Calculated properties

rev-vdW-DF2//r2SCAN+rVV10 run on otherwise H-covered Si(001)-2×1, reaction Cl* + H* → HCl(g) (recombinative desorption; both atoms leave one Ge atom) with both atoms from the first of two neighbouring top atoms that aren't dimerised (GeH-Cl and GeH-H), 2.36 nm² cell (remark: r2SCAN+rVV10 missed its lab check on barriers) finished: ΔE‡ = 1.67 eV, reverse activation barrier measured from the adsorbed final state = 0.66 eV
rev-vdW-DF2//r2SCAN+rVV10 run on hydroxylated α-cristobalite SiO2(101) with 4.9 single silanols per nm², reaction O-MoCl4* + H2S → O-MoCl3(SH)* + HCl (co-reactant's ligand exchange; following O-H* + MoCl5 → O-MoCl4* + HCl; the grafted Mo is bonded to one O of the surface), cell cross-section 1.63 nm² parallel to the surface (remark: r2SCAN+rVV10 missed its lab check on barriers) finished: Ea from the adsorbed state = 0.70 eV, TS energy vs. separated reactants = 0.01 eV, reverse activation barrier measured from the adsorbed final state = 0.37 eV, effective energy barrier including the desorption step (largest climb from any state to any later state) = 0.80 eV